Relaxed structures from a DFT study of one impact of a neutral 15 eV Ar atom on Si(100)-(2×1), with one F on each dimer atom; incident along the normal, aimed at a point 0.1 Å from the middle of the widest gap between the top atoms, on a line that passes 1.89 Å from Si 1.2 Å below the top and 0.15 Å from Si 2.5 Å below the top

They can include metastable forms, forms that only their symmetry keeps from distorting, and reference structures, such as a clean host or a free molecule. Many lattices were held, and may come from another functional. Learned potentials proposed many of the starting structures, and made any amorphous part.

A slab after an impact (16 F, 32 H and 144 Si atoms), relaxed in r2SCAN with the first 64 atoms held:
192
Lattice="10.8715 10.8715 0 -10.8715 10.8715 0 0 0 27.2" pbc="T T F"
H 0.805 0.805 2.004
H 1.912 1.912 2.004
H -1.914 3.522 2
H 3.523 3.523 2.004
H -0.804 4.632 2
H 4.63 4.63 2.004
H -4.63 6.241 2.004
H 0.804 6.24 2
H 6.241 6.241 2.004
H -3.523 7.348 2.004
H 1.914 7.35 2
H 7.348 7.348 2.004
H -7.35 8.957 2
H -1.912 8.959 2.004
H 3.522 8.957 2
H 8.959 8.959 2.004
H -6.24 10.068 2
H -0.806 10.066 2.004
H 4.632 10.068 2
H 10.066 10.066 2.004
H -4.632 11.675 2
H 0.805 11.677 2.004
H 6.24 11.675 2
H -3.522 12.786 2
H 1.912 12.784 2.004
H 7.35 12.786 2
H -1.914 14.393 2
H 3.523 14.395 2.004
H -0.804 15.503 2
H 4.63 15.502 2.004
H 0.804 17.111 2
H 1.914 18.221 2
Si 0 0 2.927
Si -2.718 2.718 2.927
Si 2.718 2.718 2.927
Si -5.436 5.436 2.927
Si 0 5.436 2.927
Si 5.436 5.436 2.927
Si -8.154 8.154 2.927
Si -2.718 8.154 2.927
Si 2.718 8.154 2.927
Si 8.154 8.154 2.927
Si -5.436 10.872 2.927
Si 0 10.872 2.927
Si 5.436 10.872 2.927
Si -2.718 13.589 2.927
Si 2.718 13.589 2.927
Si 0 16.307 2.927
Si -1.359 1.359 4.286
Si -4.077 4.077 4.286
Si 1.359 4.077 4.286
Si -6.795 6.795 4.286
Si -1.359 6.795 4.286
Si 4.077 6.795 4.286
Si -9.513 9.513 4.286
Si -4.077 9.513 4.286
Si 1.359 9.513 4.286
Si 6.795 9.513 4.286
Si -6.795 12.231 4.286
Si -1.359 12.231 4.286
Si 4.077 12.231 4.286
Si -4.077 14.948 4.286
Si 1.359 14.948 4.286
Si -1.359 17.666 4.286
Si -2.717 5.433 5.63
Si 2.699 5.443 5.633
Si 0.004 8.157 5.639
Si -2.706 10.849 5.633
Si -8.152 10.868 5.633
Si 2.716 10.873 5.638
Si 8.145 10.89 5.635
Si -5.439 13.58 5.612
Si 5.431 13.584 5.64
Si -2.719 16.308 5.627
Si 2.74 16.294 5.635
Si 0.007 19.029 5.614
Si 0.002 2.713 5.656
Si -5.434 8.15 5.654
Si 5.442 8.147 5.673
Si -0.009 13.597 5.677
Si 9.548 9.548 6.943
Si -4.108 12.188 6.944
Si -6.834 14.905 6.939
Si 1.398 17.694 6.944
Si -1.373 4.084 6.999
Si -4.066 6.774 7.004
Si 1.353 6.804 7.008
Si -6.807 9.52 7.002
Si -1.344 9.505 7.013
Si 4.066 9.519 6.998
Si -9.499 12.206 7.007
Si 1.364 12.22 7.004
Si 6.777 12.231 7.01
Si 4.078 14.925 7.016
Si -4.031 17.615 7.048
Si -1.412 14.999 7.054
Si -2.804 13.541 8.299
Si -5.479 16.21 8.289
Si 0.045 16.387 8.299
Si -2.633 19.068 8.294
Si -0.022 5.45 8.357
Si -2.691 8.122 8.359
Si -8.168 8.168 8.357
Si 2.717 8.164 8.369
Si -5.455 10.877 8.354
Si 0.015 10.869 8.381
Si 5.414 10.868 8.376
Si -8.132 13.55 8.355
Si 2.712 13.565 8.386
Si 8.132 13.601 8.359
Si 5.458 16.269 8.364
Si 0.027 21.712 8.366
Si -2.726 16.304 9.172
Si 1.357 4.061 9.631
Si 4.105 6.745 9.639
Si -4.075 9.498 9.643
Si 6.823 9.476 9.649
Si 9.506 12.215 9.646
Si 4.073 17.65 9.645
Si -1.398 12.256 9.661
Si -4.253 14.765 9.735
Si 1.316 14.972 9.663
Si -1.187 17.834 9.729
Si -1.356 6.785 9.791
Si -9.496 9.505 9.801
Si 1.359 9.501 9.784
Si -6.802 12.199 9.788
Si 4.069 12.214 9.796
Si 6.791 14.926 9.795
Si -0.002 2.706 10.962
Si 2.718 5.409 10.96
Si 5.582 7.984 10.978
Si -5.43 8.131 10.967
Si -2.725 10.855 10.979
Si 8.147 10.861 10.986
Si -0.163 13.734 11.013
Si 2.71 16.299 10.981
Si -2.718 5.419 11.169
Si 0.007 8.145 11.184
Si -8.145 10.854 11.188
Si 2.709 10.852 11.175
Si 5.432 13.562 11.193
Si -5.499 13.492 11.266
Si 0.069 19.069 11.275
Si 1.297 1.397 12.43
Si -1.308 4.009 12.433
Si 3.992 4.102 12.45
Si 1.424 6.713 12.44
Si -4.129 6.824 12.439
Si -6.73 9.428 12.441
Si 4.181 9.361 12.383
Si 1.231 12.324 12.4
Si 4.009 14.983 12.447
Si -1.418 9.556 12.452
Si 9.452 9.572 12.466
Si -4.02 12.122 12.483
Si 6.837 12.143 12.484
Si 1.426 17.575 12.492
Si -1.469 15.03 12.649
Si -3.973 17.529 12.566
Si -0.506 0.506 13.645
Si 2.184 3.2 13.641
Si 0.492 4.918 13.636
Si 3.261 7.582 13.623
Si 5.942 10.283 13.631
Si -0.539 11.384 13.642
Si 8.658 13.081 13.641
Si 2.193 14.078 13.634
Si 4.936 16.784 13.637
Si 4.965 5.851 13.662
Si -3.197 8.602 13.657
Si 7.687 8.597 13.663
Si -4.929 10.309 13.672
Si -2.271 13.082 13.724
Si 0.493 15.798 13.726
Si 3.239 18.498 13.652
F 2.886 7.957 15.141
F -2.755 8.148 15.138
F 5.481 10.583 15.142
F -0.132 10.989 15.148
F 2.585 13.651 15.133
F -0.121 0.126 15.158
F -2.559 2.606 15.161
F 2.542 2.805 15.157
F 0.13 5.301 15.155
F 5.214 5.403 15.185
F -7.999 8.008 15.17
F 8.089 8.328 15.194
F -5.369 10.696 15.169
F 5.3 16.394 15.155
F -2.703 13.317 15.256
F 0.291 16.143 15.283
